Compound, Symmetry, System, Theory, Remark, ⁴⁵Sc hyperfine tensor eigenvalue closest to zero [MHz], Scandium-45 principal hyperfine parameter of second-largest magnitude [MHz], Principal ⁴⁵Sc hyperfine coupling constant (largest in magnitude) [MHz], ⁴⁵Sc contact hyperfine coupling due to core spin polarization [MHz]
polar orthorhombic HfO2, "Pca21, orthorhombic", "scandium–tantalum complex (Sc_Hf–Ta_Hf), charge +1, spin 1/2, about C1 symmetry, nucleus: Sc with 7 O at 2.10 to 2.30 Å, part of the defect, 2.15 Å from the atom with the most spin", HSE06, transition-metal guests' couplings missed their lab check; the electron may be partly the host's own, -14.5, -14.9, -15.7, 1.53